Computed values

formula  symmetry  system  functional  density of states within about 0.4 eV of the Fermi level [states/eV per atom]
Au2Ga2Sn  P63/mmc  Al substituting for Ga, 1 in 12  LDA  0.331